| formula | symmetry | case | functional | remark | result |
|---|---|---|---|---|---|
| Zr2AlC | R-3m, no. 166 | (11-20) surface, 9.9 Å film | r2SCAN+SOC | - | density of states within about 0.2 eV of the Fermi energy 0.660 states/eV per atom |
| CuIn2Bi2 | C2/c, no. 15 | Cd_In defect, 1 in 12 | SOGGA | - | density of states within about 0.4 eV of the Fermi energy 0.392 states/eV per atom |
| Rh4Co5 | I4/mmm, no. 139 | Fe_Co defect (next to 8 Co and 4 Rh), 1 in 15 | BEEF-vdW | doubtful: it includes the strain energy of another functional's geometry | substitution energy E_sub -0.1 eV |
| PbSn2Te3 | Immm, no. 71 | neutral V_Pb defect, 30-atom cell, from the pure elements | AM05 | doubtful: it includes the strain energy of another functional's geometry | E_f 0.8 eV |